Calculated properties

We ran r²SCAN on Hf2Ta2O9 (P2/m) and found that its net spin moment is 0.00 μB/atom. When Sc2TeSe2 (Immm) is calculated with AMSET without the carriers' screening of phonons (r2SCAN's bands fitted to HSE06's, with spin-orbit coupling), the fraction of electron scattering due to polar phonons in the pure crystal at room temperature is 92 %, the n-type power factor anisotropy at room temperature (AMSET, best-axis peak over worst-axis value at the same doping) is 1.8, the AMSET power factor at room temperature and optimal electron doping along the most favourable axis is 16.0 μW/(cm K²), the AMSET n-type conductivity at room temperature for n = 10¹⁹ cm⁻³ is 88 S/cm and the AMSET carrier mobility at an n-type doping level of 10¹⁹ cm⁻³ and T = 300 K is 55 cm²/Vs. When FSiY (Cmcm) is calculated with vdW-DF-cx, the volume per atom is 16.3 Å³/atom. We ran HSE06 on CrNdOSe2 (C2/m) (remark: 4f levels left out) and found that its calculated band gap is 0.25 eV. When CuIrO2 (R-3m) is calculated with r²SCAN, the E_f is -0.56 eV atom⁻¹. When AlGe2K3Na2S8 (P1) is calculated with r²SCAN, the calculated band gap is 3.08 eV. We ran r²SCAN on GdZnPO (R-3m) and found that its E_f is -2.02 eV atom⁻¹. When AgBi5S8 (C2/m) (temperature: 300) is calculated with Boltzmann equation in r2SCAN, the average frequency-normalised phonon linewidth at room temperature (Boltzmann transport, r2SCAN) is 10.47 %. When Pt2TiO6 (Pnma) is calculated with Boltzmann equation in r2SCAN+U, the proportion of κ_lat due to intermode phonon tunnelling at room temperature (Boltzmann transport, r²SCAN+U) is 1.10 %, the lattice thermal conductivity anisotropy κ_max/κ_min at room temperature (r2SCAN+U, BTE) is 2.49, the lattice thermal conductivity along the least conductive direction at room temperature (BTE, r2SCAN+U) is 15.44 W/m-K, the r2SCAN+U BTE mode-averaged phonon linewidth normalized by frequency at room temperature is 0.74 % and the average lattice thermal conductivity at room temperature from the Boltzmann transport equation with r2SCAN+U is 24.10 W/m-K. We ran r²SCAN on AsInLiPZn (Pmm2) and found that its crystal density is 4.71 g/cm^3, its energy above the lowest-energy combination of other phases is 38 meV atom⁻¹ and its energy of cohesion is 2.85 eV atom⁻¹. We ran r²SCAN on OsRu3Si4 (211) (Im-3m) and found that its surface energy γ is 2.07 J m-2. We ran AMSET without the carriers' screening of phonons (r2SCAN's bands fitted to HSE06's, with spin-orbit coupling) on PdSSe (P212121) (temperature: 900, bands: hse06, carriers: electrons, doping: 19) and found that its fraction of electron scattering due to polar phonons in the pure crystal at 900 K is 70 %, its electron POP scattering rate at 900 K (undoped crystal) is 22.3 per ps, its AMSET n-type conductivity at 900 K for n = 10¹⁹ cm⁻³ is 91 S/cm and its thermoelectric power from AMSET for 10¹⁹ electrons/cm³ at 900 K is -458 μV K⁻¹.